DFT results

barium aluminum niobate in P4/mmm, lattice parameters set to Ba₂FeNbO₆ values / HSEsol / theoretical lowest direct bandgap: 2.146 eV
tantala in Cmmm, uniaxially strained by +2.4% along [010] / SevenNet-l3i5 (machine-learned potential) / E(ε) − E(0): 5.871 meV per atom / stress along the uniaxial loading direction (positive for tension): 5.397 GPa
ClKO₃ phase II in R3m / PBEsol / lowest zone-centre optic mode frequency (negative when imaginary): 97.54 cm^-1 / average ε_∞: 2.481 / polarization-averaged long-wavelength refractive index: 1.575 / birefringence n_∥ − n_⊥ relative to the optic axis: -0.125; vs experiment: ClKO3 (P21/m): size of the birefringence = 0.115 (at 589 nm); ClKO3 (monoclinic, P21/m): refractive index = 1.409 (at 589 nm, lower of two listed indices)
ordered W₀.₅Mo₀.₅O₃ in P4mm / r²SCAN (remark: doubtful) / m_e*: 0.26 m_0
FeMo₃N₄ in P2/m, uniaxially strained by -1.5% along [010] / PBE / distance from N to its farthest first-shell neighbor: 2.181 Å / mean strain normal to the load axis: 0.394 %
As₂LiO₇Sc in C2, uniaxially strained by -2.4% along [100] / PBEsol / theoretical lowest direct bandgap: 3.641 eV
S₂Se₆Ta₃W in P3m1 / rVV10 / formation energy from the elements: -0.75 eV per atom
Ge2Si in I-4m2, -1% biaxial strain in the (001) plane / PBEsol / average volume per atom: 21.7 Å^3/atom
K₂Ni₃O₁₄Si₅ in P-1 / PBE+U / formation energy from the elements: -2.59 eV per atom
ordered W₀.₇₅Mo₀.₂₅S₂ in P-6m2 / rVV10 / mass density: 6.729 g cm⁻³ / average nearest-neighbor distance: 2.439 Å / lattice parameter a: 3.214 Å / length of lattice vector c: 24.93 Å / mean bond length between the S site and its 3 nearest neighbours: 2.439 Å
CdGa₄Se₈Zn in C2 / PBEsol+D3(BJ) (remark: doubtful: it includes the strain energy of another functional's geometry) / formation energy from the elements: -0.54 eV per atom
Zn2Al2O5 in P63/mmc, at 12 GPa / PBEsol / m_e*: 0.33 m_0